Calculated properties

## amorphous In-Ga-Zn-O (In:Ga:Zn = 2:1:2)
TASK results
remark: a learned potential made the glass; not checked against measurements
mean electron effective mass: 0.275 m_e

## low-density a-InGaZnO4 model with ρ = 5.53 g·cm⁻³, O atom (of a hydroxyl; neighbours Ga at 1.95 Å (which has 4 O), Ga at 2.17 Å (5 O), Zn at 2.20 Å (5 O); H at 0.976 Å; 0.98 Å from the defect) at interstitial H (charge +1; as a hydroxyl; nearest metals Ga at 2.4 Å, Ga at 2.6 Å, Zn at 2.6 Å, Zn at 2.9 Å and Ga at 3.0 Å), 1 eV broadening applied, energy calibrant: measured ZnO peak
r²SCAN with half a core hole results
remark: such values missed their lab check; a learned potential made the glass
onset of the O K-edge absorption (where the cross-section reaches 0.25 Mb): 534.59 eV
centroid of the O K-edge absorption (over 528 to 548 eV): 540.09 eV
peak energy of the O K-edge absorption (1st of 2 peaks): 537.0 eV
peak energy of the O K-edge absorption (2nd of 2 peaks): 540.0 eV

## Σ7(321)[-111] symmetric tilt GB of CsCl-type NiAl with Ni replacing Al, 1.09 solute atoms/nm²
PBEsol results
remark: not checked against measurements
segregation energy from the same sort of site in bulk NiAl (negative if bound) (most stable site): -0.50 eV

## gaseous iodoethane (EtI), I atom (bonded to C), isolated molecule
r²SCAN+rVV10 results
bond length I-C: 2.17 Å

## reaction Rh(acac)(cod)* + O* → Rh(CH3C(O)CHC(CH2)O)(cod)* + OH* on Rh(111), acac: acetylacetonate, cod: 1,5-cyclooctadiene
harmonic transition-state theory on r²SCAN+rVV10//rev-vdW-DF2 results
remark: the same calculation in rev-vdW-DF2 missed its lab check on barriers; the slab's lower magnetic state isn't used
log10 of the forward rate constant in s⁻¹ (200 °C, per site at unit coverages): 2.8
log10 of the forward rate constant in s⁻¹ (300 °C, per site at unit coverages): 4.5
log10 of the forward rate constant in s⁻¹ (400 °C, per site at unit coverages): 5.8
log10 of the backward rate constant in s⁻¹ (300 °C, per site at unit coverages): 2.9

## reaction Ru(CH2CHCH2)2(cod)(g) + 14 O2(g) → Ru(s) + 14 CO2(g) + 11 H2(g), cod: 1,5-cyclooctadiene
r²SCAN+rVV10//rev-vdW-DF2 results
remark: this method missed its lab check, putting depositions too far uphill
electronic reaction energy: -53.25 eV
reaction free energy with each gas at 1 bar (200 °C): -60.71 eV
reaction free energy with each gas at 1 bar (300 °C): -61.92 eV
reaction free energy with each gas at 1 bar (400 °C): -63.17 eV

## surface decomposition of (CH3)3CN* to CH3C(CH2)(CH3)N* + H* on the Si termination of tetragonal-phase WSi2(112)
harmonic transition-state theory on optB88-vdW//rev-vdW-DF2 results
remark: the same calculation in rev-vdW-DF2 missed its lab check on barriers
log10 of the forward rate constant in s⁻¹ (200 °C): -3.0
log10 of the forward rate constant in s⁻¹ (300 °C): -0.2
log10 of the forward rate constant in s⁻¹ (400 °C): 1.8
log10 of the backward rate constant in s⁻¹ (300 °C, per site at unit coverages): -5.0

## clean (-111) face of HfO2 in the monoclinic phase, surface O atom (bonded to H and 2 Hf; 0.1 Å above the adsorbate-free surface's top heavy atom) beside reacted H2O2 (split into HO2 (on Hf) and H (on O)), adsorption density 0.76 nm⁻²
r²SCAN on r²SCAN+rVV10 geometries results
remark: other products may be lower
Bader charge of O (ground state): -1.31 e
Bader charge of O (with the core hole, counting its charge): -0.81 e

## orthorhombic germanium selenide, zirconium replacing germanium
r²SCAN+rVV10 with HSE06 band edges results
remark: less sure for a partly filled d or f shell
transition level above valence band (+2/+1): 0.59 eV
transition level below conduction band (+2/+1): 0.76 eV

## bare (0001) surface of α-Al2O3, Cl atom (bonded to Al of the surface; Cl-surface Al 2.13 Å) of reacted SiH2Cl2 (split into SiH2 (on O) and 2 × Cl (on Al)), adsorption density 0.73 nm⁻²
HSE06 ΔSCF on r²SCAN+rVV10 geometries results
remark: not checked against measurements; other products may be lower
core-level Cl 2p3/2 binding-energy shift (relative to Cl bonded to Si in gaseous SiH2Cl2): -3.64 eV

## rutile-based superlattice of TiO2 and HfO2 layered parallel to the (001) plane, periodic 5/1 stack of cation planes, vanishing stress tensor, sp. gr. C2/m
PBEsol results
remark: not checked against measurements; the rutile cell can't hold a distortion that may lower it
lowest zone-center optical phonon (36-atom cell, no LO-TO splitting): 36 cm-1
highest zone-center optical phonon (36-atom cell, no LO-TO splitting): 799 cm-1

## Ti-doped ZnO (P63mc, 2.78% of Zn sites substituted, 1.2×10²¹ cm⁻³), regular array of uncharged dopant atoms, r2SCAN-optimized cell of the undoped host, site point group 3m
r²SCAN results
remark: not checked against measurements
mean nearest-neighbor distance of Ti: 1.845 Å
shortest nearest-neighbor distance of Ti: 1.843 Å
longest nearest-neighbor distance of Ti: 1.846 Å
displacement of Ti from the lattice site: 0.01 Å
mean nearest-neighbor distance of the replaced atom in the undoped host: 1.973 Å